We ran r2SCAN on r2SCAN+rVV10 geometries on a surface W atom (bonded to 10 W, and to Si of the adsorbate; level with the adsorbate-free surface's top heavy atom) beside reacted SiMe3Cl (split into C3H9Si (on W) and Cl (on W)) on bare W(110) (coverage 0.88 per nm²) (remark: other products may be lower) and found that its atoms-in-molecules (AIM) charge on W in the ground state is 0.04 e and its Bader charge on core-ionised W, counting the hole's positive charge is -0.58 e.